LDA on r2SCAN+rVV10 geometries gives an unsupported 6-cation-layer (111) slab cleaved from ferroelectric o-Hf$_{0.5}$Zr$_{0.5}$O$_{2}$ (Pca21) (polar axis c, Hf and Zr in alternate planes, with 1 × (OH⁻ added on the positive face and H⁺ added on the negative face), doped with 2 La for Hf and 1 O vacancy per 45 Å² cell, dopants in the middle layers) (remark: not checked against measurements; the doped film is only metastable; sensitive to the arrangement of H; its sign can depend on which middle layer the dopants took) a change in the vacuum level difference across the slab relative to the undoped slab (positively polarised face minus negatively polarised face) of 0.03 eV.